First-principles data

Crystal	Symmetry	Theory	Volume [Å³/atom]
KBC₆H₂	C2/m	DFT (r2SCAN)	14.1